At the PBEsol on HSE06 geometries level, Li on Al's site in wurtzite AlN (P63mc) (charge 0, spin 1, about Cs symmetry, nucleus: N with 3 Al at 1.83 to 1.86 Å and 1 Li at 1.90 Å, 3.32 Å from the atom with the most spin, mean of 2 alike) shows an isotropic ¹⁴N hfcc of 2.44 MHz, a ¹⁴N dipolar HFCC A$_{dip}$ (A∥ = A$_{iso}$ + 2A_dip) of 3.24 MHz, a ¹⁴N nuclear quadrupole coupling constant of -0.64 MHz and a local spin population from Voronoi analysis of 0.152 electrons.